Calculated properties

| Formula | Space group | Case | Theory | Remark | Result |
|---|---|---|---|---|---|
| wurtzite AlN with Mg on 8.33% of the cation sites and Ti on 8.33% of the cation sites | - | (0001) film at +3% biaxial strain, one quasi-random Al40Mg4Ti4N48 cell, single domain | r²SCAN+rVV10 | - | clamped-ion piezoelectric constant e33 -0.30 C/m²; internal-strain part of the piezoelectric constant e33 2.99 C/m²; clamped-ion elastic constant C33 380 GPa |
| gas-phase reaction BBr3 + HF → BFBr2 + HBr | - | - | PBE0-D3(BJ) | - | reaction enthalpy at 298 K -62.0 kJ/mol; reaction entropy at 298 K and 1 bar 12 J/(mol K) |
| the gas-phase ion-pair formation e⁻ + CHF2I → CHFI⁺ + F⁻ + e⁻ | - | - | r²SCAN-D4//ωB97X-D3(BJ) | not checked against measurements | thermochemical threshold energy at 0 K 9.73 eV |
| H/Si(100)-(2×1) (1 ML, one H per dimer atom) | - | S atom (in O2S; bonded to 2 O, and to Si of the surface) of reacted SO2 (inserted into a surface Si-Si bond), adsorbate coverage of 0.85 per nm² | r²SCAN on r²SCAN+rVV10 geometries | other products may be lower | Bader charge of S (ground state) 1.28 e |
| unsupported 6-cation-layer (100) slab cleaved from ferroelectric o-HfO2 (Pca21) | - | polar axis along c, 1 HF adsorbed on each surface per 25 Å² cell | PBEsol on r²SCAN+rVV10 geometries | not checked against measurements | surface energy (mean of both faces, relative to the crystal and free HF at 0 K) 0.12 J/m2; energy relative to the bulk monoclinic (P21/c) phase and free HF at 0 K 91.6 meV per cation; energy of the crystal that it was cut from relative to the bulk monoclinic (P21/c) phase 60.0 meV per cation; energy change from the bare film (per HF taken up, negative if favorable) -2.386 eV |
| α-cristobalite SiO2(101) with 4.9 single silanols per nm² | - | reaction O-SiMe3* + GaMe3 → O-GaMe2* + SiMe4 (inhibitor's displacement; following O-H* + SiMe3(NMe2) → O-SiMe3* + HNMe2; the grafted Si is bonded to one O of the surface), 1.63 nm² cell | transition-state theory on rev-vdW-DF2//r²SCAN+rVV10 | not checked against measurements | log10 of the rate constant of crossing the barrier in s⁻¹ (from the adsorbed state, 100 °C) -22.2; log10 of the rate constant of crossing the barrier in s⁻¹ (from the adsorbed state, 200 °C) -15.0; log10 of the rate constant of crossing the barrier in s⁻¹ (from the adsorbed state, 300 °C) -10.3; log10 of the rate constant of crossing the barrier in s⁻¹ (from the adsorbed state, 400 °C) -7.0 |
| the gas-phase dissociative ionization e⁻ + nPrCOOH → CH3CH2CH2CO2 + H⁺ + 2 e⁻ | - | parent molecule: butyric acid | r²SCAN-D4//ωB97X-D3(BJ) | - | thermochemical threshold energy at 0 K 17.87 eV |
| NiAl(110) (clean surface) | - | Br atom (bonded to Ti, and to Al of the surface; one of 4 alike) of intact adsorbed TiBr4, adsorbate coverage of 1.08 per nm² | RPBE ΔSCF on r²SCAN+rVV10 geometries | its lab check passed, but had no case like this | core-level Br 3d5/2 binding energy (from the Fermi level, calibrated to one measured line) 69.03 eV |
| gas-phase SbH2(NH2) fragmenting into SbH(NH2) and atomic hydrogen | - | - | r²SCAN-D4//ωB97X-D3(BJ) | not checked against measurements | bond dissociation energy at 0 K 2.60 eV |
| In2O3 in the amorphous phase | - | O atom (of a hydroxyl; neighbours In at 2.23 Å (which has 6 O), In at 2.32 Å (6 O), In at 2.33 Å (6 O); H at 0.970 Å; 0.97 Å from the defect) at interstitial H (charge +1; as a hydroxyl; nearest metals In at 2.5 Å, In at 2.6 Å, In at 2.7 Å, In at 2.8 Å and In at 3.0 Å) | HSE06 ΔSCF on r²SCAN geometries | a learned potential made the glass; without the cell's charged background, about 0.2 eV higher per unit of positive charge | core-level O 1s binding-energy shift (relative to its element's mean in the defect-free film) 1.90 eV |
| bulk solid phase of Cr2O3 | R-3c | etch reaction 1/2 Cr2O3(s) + 3 Hhfac(g) → Cr(hfac)3(g) + 1.5 H2O(g) | RPBE//r²SCAN+rVV10 | only r2SCAN+rVV10 has a lab check's verdict | overall reaction energy per atom removed -0.80 eV |
| clean Mo(100) surface after uptake of 15.2 N atoms/nm² | - | simulation cell with a 0.79 nm² cross-section parallel to the surface | r²SCAN+rVV10 | a rebuilt layer, which a real surface needn't reach; r2SCAN+rVV10's magnetism here may be an artefact; this method missed its lab check on level shifts | work function 4.00 eV; change in work function from the unmodified surface -0.15 eV |